First-principles data

r²SCAN run on Sr3ScZn4 in P4/mmm finished: density of states at the Fermi level = 0.63 per eV per atom
r²SCAN+rVV10 run on Np2AuSb4 in P-4m2 finished: density of states at the Fermi level = 0.59 per eV per atom
r²SCAN run on Ba2Au2In3 in C2/m finished: density of states at the Fermi level = 0.57 per eV per atom
r²SCAN run on ScIr4ZnGa2 in P4/mmm finished: density of states at the Fermi level = 0.16 per eV per atom
r²SCAN run on Sr3ScTi2O9 in P-3m1 finished: density of states at the Fermi level = 0.28 per eV per atom
r²SCAN run on IrIn3Sn in C2/m finished: density of states at the Fermi level = 0.50 per eV per atom
r²SCAN run on Ba2Mg6In in C2/m finished: density of states at the Fermi level = 0.53 per eV per atom
r²SCAN run on Y2Fe3Ge4 in Cmce finished: density of states at the Fermi level = 0.47 per eV per atom
r²SCAN run on V12CoAl3 in Pmmm finished: density of states at the Fermi level = 1.15 per eV per atom
r²SCAN run on Sr3Ag4Zn4 in Immm finished: density of states at the Fermi level = 0.50 per eV per atom
r²SCAN run on Bi4Ta3O14 in C2/c finished: density of states at the Fermi level = 0.25 per eV per atom
r²SCAN run on tetragonal Mn2Sb in P4/nmm finished: density of states at the Fermi level = 0.53 per eV per atom